Calculated properties

Crystal; Space group; Functional; Calculated E_gap [eV]
FeCu2GeS4; I-42m; HSE06; 1.9